First-principles data

Compound, Symmetry, Functional, Surface energy [J/m2]
skutterudite Sn3Ir2Te3(3-1-24) surface, R-3, DFT-r2SCAN, 1.0
Sn4SbTe3(12-38) surface, R-3m, r2SCAN+rVV10, 0.4